{"formula": "IrRh2In4", "sg": "R-3m", "case": "(10-11) surface, 7.7 Å film", "xc": "r²SCAN+SOC", "remark": "doubtful: it includes the strain energy of another functional's geometry", "surface energy [J m⁻²]": 1.4}
{"formula": "SrInClBr2", "sg": "P21/m", "case": "(010) surface, 9.4 Å film", "xc": "r²SCAN+SOC", "surface energy [J m⁻²]": 0.2}